DFT results

1. low-density a-InGaZnO4 model with ρ = 5.24 g·cm⁻³, O atom (bonded to 2 In and 1 Ga; 2.95 Å from the defect) at an O vacancy holding two H (charge +2; as one H on metal and a hydroxyl; the missing O was bonded to 2 In and 2 Zn; nearest metals In at 2.0 Å, In at 2.2 Å, Zn at 2.2 Å, Zn at 2.3 Å and Ga at 3.4 Å): LAK on r2SCAN geometries (remark: such values missed their lab check; a learned potential made the glass) ¹⁷O quadrupolar coupling constant C_Q 4.85 MHz